{"compound": "C₁₂H₂₀N₂OSi", "space_group": "No. 4", "method": "r²SCAN+rVV10", "main component Vzz of the EFG tensor at Si [×10²¹ V/m²]": 4.52, "ηQ(Si)": 0.16, "main component Vzz of the EFG tensor at O [×10²¹ V/m²]": 16.3, "ηQ(O)": 0.42, "absolute value of eQV_zz/h at the oxygen nucleus [MHz]": 10.1, "highest zero-field quadrupole resonance frequency of the O nuclei [MHz]": 2.93}
{"compound": "EuYCuSeS2", "space_group": "Cmcm", "method": "DFT-r2SCAN", "main component Vzz of the EFG tensor at S [×10²¹ V/m²]": 4.09, "ηQ(S)": 0.14, "absolute value of eQV_zz/h at the sulfur nucleus [MHz]": 6.87, "highest zero-field quadrupole resonance frequency of the S nuclei [MHz]": 3.45}
{"compound": "W₃Te₄", "space_group": "No. 148", "method": "r²SCAN+rVV10", "main component Vzz of the EFG tensor at W [×10²¹ V/m²]": 9.57, "ηQ(W)": 0.40}
{"compound": "PrPd₂Ga", "space_group": "No. 62", "method": "DFT-r2SCAN", "main component Vzz of the EFG tensor at Pd [×10²¹ V/m²]": -7.15, "ηQ(Pd)": 0.82, "absolute value of eQV_zz/h at the palladium nucleus [MHz]": 114, "highest zero-field quadrupole resonance frequency of the Pd nuclei [MHz]": 31.1, "main component Vzz of the EFG tensor at Ga [×10²¹ V/m²]": 5.57, "ηQ(Ga)": 0.09}
{"compound": "C₈H₁₄CoO₁₂", "space_group": "No. 2", "method": "r²SCAN+U+rVV10", "main component Vzz of the EFG tensor at Co [×10²¹ V/m²]": 9.79, "ηQ(Co)": 0.61, "absolute value of eQV_zz/h at the cobalt nucleus [MHz]": 99.4, "highest zero-field quadrupole resonance frequency of the Co nuclei [MHz]": 20.5}
{"compound": "K₄P₂S₆·4H₂O", "space_group": "No. 14", "method": "DFT-r2SCAN", "main component Vzz of the EFG tensor at P [×10²¹ V/m²]": -0.57, "ηQ(P)": 0.77}
{"compound": "CuAgAuZn₂", "space_group": "No. 63", "method": "DFT-r2SCAN", "main component Vzz of the EFG tensor at Cu [×10²¹ V/m²]": 1.98, "ηQ(Cu)": 0.19, "absolute value of eQV_zz/h at the copper nucleus [MHz]": 10.5, "highest zero-field quadrupole resonance frequency of the Cu nuclei [MHz]": 5.29, "main component Vzz of the EFG tensor at Ag [×10²¹ V/m²]": -3.35, "ηQ(Ag)": 0.25}
{"compound": "CrNi₇As₂Te₂", "space_group": "No. 139", "method": "DFT-r2SCAN", "main component Vzz of the EFG tensor at As [×10²¹ V/m²]": -5.47, "ηQ(As)": 0.00, "absolute value of eQV_zz/h at the arsenic nucleus [MHz]": 41.1, "highest zero-field quadrupole resonance frequency of the As nuclei [MHz]": 20.5}
{"compound": "MnFe₆P₄", "space_group": "No. 187", "method": "DFT-r2SCAN", "main component Vzz of the EFG tensor at Mn [×10²¹ V/m²]": -0.11, "ηQ(Mn)": 0.00, "absolute value of eQV_zz/h at the manganese nucleus [MHz]": 0.911, "highest zero-field quadrupole resonance frequency of the Mn nuclei [MHz]": 0.273}
{"compound": "Sc2Ni9Sn", "space_group": "P4/mmm", "method": "DFT-r2SCAN", "main component Vzz of the EFG tensor at Sc [×10²¹ V/m²]": 0.38, "ηQ(Sc)": 0.00, "absolute value of eQV_zz/h at the scandium nucleus [MHz]": 2.00, "highest zero-field quadrupole resonance frequency of the Sc nuclei [MHz]": 0.430, "main component Vzz of the EFG tensor at Sn [×10²¹ V/m²]": 0.45, "ηQ(Sn)": 0.00}
{"compound": "NaYMgWO6", "space_group": "P21", "method": "DFT-r2SCAN", "main component Vzz of the EFG tensor at Na [×10²¹ V/m²]": -0.71, "ηQ(Na)": 0.77, "absolute value of eQV_zz/h at the sodium nucleus [MHz]": 1.80, "highest zero-field quadrupole resonance frequency of the Na nuclei [MHz]": 0.983, "main component Vzz of the EFG tensor at Y [×10²¹ V/m²]": -5.68, "ηQ(Y)": 0.32}
{"compound": "Ca₇NbSi₂N₉", "space_group": "No. 11", "method": "DFT-r2SCAN", "main component Vzz of the EFG tensor at Nb [×10²¹ V/m²]": 14.0, "ηQ(Nb)": 0.16, "absolute value of eQV_zz/h at the niobium nucleus [MHz]": 108, "highest zero-field quadrupole resonance frequency of the Nb nuclei [MHz]": 18.0}